Formula  Case  Functional  0 K thermochemical limit for the reaction [eV]
the gas-phase dissociative ionization e⁻ + C4F10 → C2F5⁺ + C2F5 + 2 e⁻  parent molecule: decafluorobutane  ωB97M-V//ωB97X-D3(BJ)  12.91